Simulation summary

| formula | system | method | remark | result |
|---|---|---|---|---|
| first transition state in the aqueous cleavage of the Ge-O bond of GeH3-OH by HF | 3 further explicit waters, etchant at 1 mol/L, associative path; at this point: Ge-F forms and 2 H transfers | B3LYP-D4/C-PCM | - | d(Ge–O) for the bond to the leaving group 1.938 angstrom; magnitude of the imaginary wavenumber 181 cm-1; forming Ge–F bond distance 2.196 angstrom; bond angle between the attacking and departing groups 172 ° |
| amorphous InGaZnO_x (In/Ga/Zn molar ratio 1/1/2) | O atom (bonded to 1 In, 1 Ga and 2 Zn; 2.50 Å from the defect) at an O vacancy holding two H (charge 0; as two H on metals; the missing O was bonded to 1 In and 3 Zn; nearest metals Zn at 1.8 Å, In at 2.1 Å, Zn at 2.1 Å, Zn at 2.6 Å and Zn at 3.5 Å) | LAK on r²SCAN geometries | such values missed their lab check; a learned potential made the glass | ¹⁷O quadrupolar coupling constant C_Q 4.10 MHz |
| dissociative ionization of gaseous SF3Br into SF3 + Br⁺ + 2 e⁻ by electron impact | - | PBE0-D3(BJ)//ωB97X-D3(BJ) | not checked against measurements | minimum energy thermochemically required for the reaction at 0 K 13.54 eV |
| substitutional F_O in the a-HfO2-based stack between TiN(001) electrodes, O excess 5.2 nm⁻² | 1.9 Å from the outermost electrode layer at interface 1, site with 1 Hf + 1 Ti nearest neighbours, areal density 8.6×10¹³ cm⁻² | r2SCAN meta-GGA | one site in one model | number of electrons transferred from the defect to the electrode (Bader) 0.28; nearest-neighbour distance of the F atom (F–Ti) 1.92 angstrom; fluorine Bader charge -0.75 e |